With PBEsol, we obtain for Ti4CoCu3 (I4mm) a density of states N(E) averaged over approximately EF ± 0.2 eV of 0.831 states/eV per atom, a G_VRH of 60.41 GPa, an E_Hill of 160.0 GPa, a C11 of 247.5 GPa, a C12 of 80.16 GPa and a C13 of 129.4 GPa.

With HSE06, we obtain for the (11-20) surface of MgSc2O (R3m) (9.6 Å film) a density of states N(E) averaged over approximately EF ± 0.2 eV of 0.630 states/eV per atom.

Calculations on the (11-20) surface of AgZnGa (P3m1) (8.8 Å film) with HSE06 yield a density of states N(E) averaged over approximately EF ± 0.2 eV of 0.247 states/eV per atom.

Calculations on the Ti2VC2 (001) surface (C2/m) (22.1 Å film) with HSE06 yield a density of states N(E) averaged over approximately EF ± 0.2 eV of 0.399 states/eV per atom.